{"compound": "α-quartz SiO2", "space_group": "P3221", "system": "Au on Si's site", "method": "DD-RSH-CAM", "remark": "this charge state isn't settled", "shortest Au–O separation, defect charge -1 [Å]": 1.90, "Au dopant offset from the lattice site at q = -1 [Å]": 0.01, "shortest Au–O separation, defect charge -2 [Å]": 1.96, "Au dopant offset from the lattice site at q = -2 [Å]": 0.79, "shortest Au–O separation, defect charge -3 [Å]": 2.02, "Au dopant offset from the lattice site at q = -3 [Å]": 0.81}
{"compound": "zinc orthostannate (Zn₂SnO₄)", "space_group": "P4₁22", "system": "Au incorporated on the Zn sublattice, at the 4c position, 4 × O at ⟨d⟩ = 1.99 Å", "method": "r²SCAN", "shortest Au–O separation, defect charge -1 [Å]": 2.00, "Au dopant offset from the lattice site at q = -1 [Å]": 0.74}
{"compound": "baddeleyite (zirconium dioxide)", "system": "Au incorporated on the Zr sublattice", "method": "HSE", "shortest Au–O separation, defect charge +1 [Å]": 1.95, "Au dopant offset from the lattice site at q = +1 [Å]": 0.30, "shortest Au–O separation, defect charge -1 [Å]": 1.95, "Au dopant offset from the lattice site at q = -1 [Å]": 0.79, "shortest Au–O separation, defect charge -2 [Å]": 2.05, "Au dopant offset from the lattice site at q = -2 [Å]": 0.71}
{"compound": "corundum (aluminum oxide)", "system": "interstitial Au atom", "method": "HSE", "remark": "the guest may have taken a host atom's site", "shortest Au–O separation, defect charge +5 [Å]": 1.94, "shortest Au–O separation, defect charge +4 [Å]": 1.95, "shortest Au–O separation, defect charge +3 [Å]": 2.02, "shortest Au–O separation, defect charge +2 [Å]": 2.02, "shortest Au–O separation, defect charge +1 [Å]": 2.02}
{"compound": "B-tantala", "system": "interstitial Au atom", "method": "DD-RSH-CAM", "remark": "this charge state isn't settled", "shortest Au–O separation, defect charge +5 [Å]": 1.92, "shortest Au–O separation, defect charge +3 [Å]": 1.96, "shortest Au–O separation, defect charge +1 [Å]": 2.01}
{"compound": "rocksalt magnesia", "system": "Au incorporated on the Mg sublattice", "method": "HSE", "shortest Au–O separation, defect charge 0 [Å]": 2.19, "Au dopant offset from the lattice site at q = 0 [Å]": 0.00, "shortest Au–O separation, defect charge -1 [Å]": 2.32, "Au dopant offset from the lattice site at q = -1 [Å]": 0.01}
{"compound": "rutile TiO2", "space_group": "P42/mnm", "system": "interstitial Au", "method": "r²SCAN", "shortest Au–O separation, defect charge +5 [Å]": 1.95, "shortest Au–O separation, defect charge +3 [Å]": 1.95, "shortest Au–O separation, defect charge +1 [Å]": 1.98}
{"compound": "HfO2", "space_group": "Pca21", "system": "Au on Hf's site", "method": "DD-RSH-CAM", "shortest Au–O separation, defect charge +1 [Å]": 1.96, "Au dopant offset from the lattice site at q = +1 [Å]": 0.33, "shortest Au–O separation, defect charge 0 [Å]": 1.98, "Au dopant offset from the lattice site at q = 0 [Å]": 0.29, "shortest Au–O separation, defect charge -1 [Å]": 1.97, "Au dopant offset from the lattice site at q = -1 [Å]": 0.25}
{"compound": "rhombohedral LaAlO3", "space_group": "R-3c", "system": "Au on Al's site", "method": "DD-RSH-CAM", "remark": "this charge state isn't settled", "shortest Au–O separation, defect charge -1 [Å]": 2.09, "Au dopant offset from the lattice site at q = -1 [Å]": 0.04, "shortest Au–O separation, defect charge -2 [Å]": 1.97, "Au dopant offset from the lattice site at q = -2 [Å]": 0.84}
{"compound": "HfZrO4", "space_group": "Cmmm", "system": "Au on Zr's site", "method": "DD-RSH-CAM", "shortest Au–O separation, defect charge +1 [Å]": 1.99, "Au dopant offset from the lattice site at q = +1 [Å]": 0.00, "shortest Au–O separation, defect charge -1 [Å]": 2.01, "Au dopant offset from the lattice site at q = -1 [Å]": 0.00, "shortest Au–O separation, defect charge -2 [Å]": 2.17, "Au dopant offset from the lattice site at q = -2 [Å]": 0.00}
{"compound": "bixbyite indium(III) oxide", "system": "Au incorporated on the In sublattice, 8a site, CN = 6 (O), d_avg = 2.18 Å", "method": "HSE", "remark": "this charge state isn't settled", "shortest Au–O separation, defect charge +2 [Å]": 2.01, "Au dopant offset from the lattice site at q = +2 [Å]": 0.01, "shortest Au–O separation, defect charge +1 [Å]": 2.03, "Au dopant offset from the lattice site at q = +1 [Å]": 0.00, "shortest Au–O separation, defect charge 0 [Å]": 2.03, "Au dopant offset from the lattice site at q = 0 [Å]": 0.00}
{"compound": "tetragonal stannous oxide", "system": "Au incorporated on the Sn sublattice", "method": "HSE", "shortest Au–O separation, defect charge -1 [Å]": 2.91, "Au dopant offset from the lattice site at q = -1 [Å]": 0.86}
{"compound": "cubic Y2O3", "space_group": "Ia-3", "system": "Au on Y's site, on the 24d site with 6 O neighbours at a mean 2.28 Å", "method": "DD-RSH-CAM", "remark": "this charge state isn't settled", "shortest Au–O separation, defect charge +3 [Å]": 1.98, "Au dopant offset from the lattice site at q = +3 [Å]": 0.84, "shortest Au–O separation, defect charge +1 [Å]": 1.99, "Au dopant offset from the lattice site at q = +1 [Å]": 0.21, "shortest Au–O separation, defect charge 0 [Å]": 1.99, "Au dopant offset from the lattice site at q = 0 [Å]": 0.23}
{"compound": "beta-gallium(III) oxide", "system": "interstitial Au atom", "method": "DD-RSH-CAM", "remark": "this charge state isn't settled", "shortest Au–O separation, defect charge +4 [Å]": 1.90, "shortest Au–O separation, defect charge +3 [Å]": 1.92, "shortest Au–O separation, defect charge +1 [Å]": 1.96}